Computed values

| Compound | Symmetry | System | Theory | Remark | Result |
|---|---|---|---|---|---|
| ZrTi3Zn8 | P3m1 | Cd substituting for Zn (site 1 of 4), 1 in 24 | r²SCAN+D3(BJ) | - | near-Fermi-level density of states (DOS, window half-width ≈ 0.4 eV) 0.435 states/eV per atom; spin polarization near the Fermi level -7.60 %; net spin magnetization integrated over the cell 16.12 μ_B; largest local magnetic moment (spin contribution) 1.389 μ_B |
| ordered SnSe<sub>1.5</sub>Te<sub>0.5</sub> | Pm | germanium substitutional on tin (next to 5 Se and 1 Te), 1 out of 8 | rVV10 | doubtful: it relaxed to a cell whose proportions differ from the given one's by over 8% | near-Fermi-level density of states (DOS, window half-width ≈ 0.4 eV) 0.506 states/eV per atom |
| Ni<sub>3</sub>PdPt | Pm | - | r2SCAN meta-GGA | - | near-Fermi-level density of states (DOS, window half-width ≈ 0.4 eV) 0.894 states/eV per atom; spin polarization near the Fermi level -62.13 %; largest local magnetic moment (spin contribution) 1.002 μ_B; Pt<sub>2</sub>Ni<sub>3</sub>–Pd<sub>2</sub>Ni<sub>3</sub> mixing energy (Pm endmembers as reference) 6.098 meV/atom |
| CoFeTi<sub>6</sub> | C2/m | - | GGA-PBEsol | - | near-Fermi-level density of states (DOS, window half-width ≈ 0.4 eV) 1.145 states/eV per atom; Ti<sub>3</sub>Fe–Ti<sub>3</sub>Co mixing energy (Immm endmembers as reference) 2.310 meV/atom |
| Ti4V2C3N3 | P3m1 | neutral C interstitial, 48-atom cell | r2SCAN meta-GGA | - | near-Fermi-level density of states (DOS, window half-width ≈ 0.4 eV) 0.404 states/eV per atom |
| GeLa<sub>8</sub>S<sub>3</sub>Te<sub>4</sub> | R-3m | neutral tellurium interstitial, simulation box of 32 atoms | optPBE-vdW | - | near-Fermi-level density of states (DOS, window half-width ≈ 0.4 eV) 0.467 states/eV per atom |
| Ge<sub>4</sub>NiPdZr<sub>2</sub> | Pm | - | r2SCAN meta-GGA | - | near-Fermi-level density of states (DOS, window half-width ≈ 0.4 eV) 0.365 states/eV per atom |
| GaMgNiRu | F-43m | neutral antisite nickel on the ruthenium sublattice, simulation box of 32 atoms | r²SCAN+rVV10 | - | near-Fermi-level density of states (DOS, window half-width ≈ 0.4 eV) 0.376 states/eV per atom |
| Al<sub>4</sub>BaMg<sub>8</sub> | I4/mmm | neutral antisite aluminum on the magnesium sublattice (10-fold site), simulation box of 52 atoms | r²SCAN+D3(BJ)+SOC | - | near-Fermi-level density of states (DOS, window half-width ≈ 0.4 eV) 0.367 states/eV per atom |
| Ba<sub>6</sub>InMg<sub>2</sub> | Fmmm | neutral vacant barium site (next to 9 Ba, 2 In and 2 Mg), simulation box of 27 atoms | r2SCAN meta-GGA | - | near-Fermi-level density of states (DOS, window half-width ≈ 0.4 eV) 1.064 states/eV per atom |
| Cu<sub>2</sub>GeHgSe<sub>3</sub>Te | Cm | silicon substitutional on germanium, 1 out of 4 | r2SCAN meta-GGA | - | near-Fermi-level density of states (DOS, window half-width ≈ 0.4 eV) 0.129 states/eV per atom |
| MgGa | Cmcm | In substituting for Mg, 1 in 12 | mBEEF | - | near-Fermi-level density of states (DOS, window half-width ≈ 0.4 eV) 0.278 states/eV per atom |